Computed values

| formula | case | functional | e²qQ/h for ⁶⁹Ga [MHz] | N↑ − N↓ in the atom's Voronoi cell [electrons] |
|---|---|---|---|---|
| hexagonal gallium(III) nitride | B–Fe defect pair (B_Ga–Fe_Ga), charge -1, spin 2, about C1 symmetry, nucleus: Ga with 4 N at 1.91 to 1.97 Å, 3.19 Å from the atom with the most spin | r²SCAN on HSE06 geometries | -11.4 | 0.008 |